First-principles data

According to drift-diffusion with capture rates from HSE06-corrected PBE levels and PBE couplings, Te in a 3 µm thick Si layer doped to 1.5 × 10¹⁴ cm⁻³ has a log10(J_dark) of -18.5 A/cm².

According to drift-diffusion with capture rates from HSE06-corrected PBE levels and PBE couplings, Se–Ga in 8 µm of silicon, doped to 3e14 cm⁻³ has a log10(J_dark) of -19.4 A/cm².

At the drift-diffusion with HSE06 levels and capture coefficients level, the Ca impurity in 200-nm-thick Ga21In15N36 with a doping concentration of 4 × 10¹⁶ cm⁻³ shows a log10(J_dark) of -25.6 A/cm².

According to SRH generation in a device model with HSE06 levels and capture coefficients, the Ba–O defect in Ga18In18N36 (thickness 400 nm, doping 1e17 cm⁻³) has a log10(J_dark) of -14.9 A/cm².

At the VASP (PBE, one k-point) level, the Te–Ge complex in the 15 µm Si layer doped at 5×10¹⁴ cm⁻³ shows a log10(J_dark) of -16.4 A/cm².